DFT results

With HSE06 + SOC, we obtain for conduction electrons in Rb5InPb8 (No. 166) a thermopower S with 1e+18 carriers/cm³ at 600 K of -267 μV K⁻¹, a thermopower S with 1e+19 carriers/cm³ at 600 K of -414 μV K⁻¹, a thermopower S with 1e+20 carriers/cm³ at 600 K of -237 μV K⁻¹ and a thermopower S with 1e+21 carriers/cm³ at 600 K of -56 μV K⁻¹.

Calculations on monoclinic PdSe2 (at 300 K) with r2SCAN yield a wavenumber below which vibrational modes carry 50% of the heat current of 53 cm-1 and a wavenumber below which vibrational modes carry 90% of the heat current of 106 cm-1.

Calculations on valence-band holes in Zn2SnGeAs4 (No. 82) with r2SCAN + SOC (remark: The undoped crystal's own electrons and holes change the coefficient by 10 μV/K or more up to 10¹⁸ per cm³ at 600 K and up to 10¹⁹ at 900 K, and the second set's often at heavier doping and lower temperature too. Those values, of which some even have their sign reversed, hang on the gap, and on giving electrons and holes the same relaxation time. r2SCAN usually makes a gap too narrow. HSE06 gives these bands a gap of 0.82 eV) yield a highest power factor normalised by the relaxation time at 300 K of 8.7 ×10¹⁰ W/(m K² s), a highest power factor normalised by the relaxation time at 600 K of 31 ×10¹⁰ W/(m K² s) and a highest power factor normalised by the relaxation time at 900 K of 60 ×10¹⁰ W/(m K² s).

With r2SCAN, we obtain for La2AuAs2O (No. 12) (remark: has imaginary modes) a minimum phonon frequency (negative if imaginary) of -16 cm-1.